CuAu-ordered Ga0.5Al0.5As (P-4m2, tetragonal), Au at an interstitial site, alloy with ordered site occupancies by r²SCAN => closest gold–gallium distance, charge state +1 2.53 Å, closest gold–arsenic distance, charge state -1 2.41 Å
zincblende GaAs (F-43m, cubic), Au at an interstitial site by r²SCAN => closest gold–gallium distance, charge state +1 2.51 Å, closest gold–arsenic distance, charge state -1 2.39 Å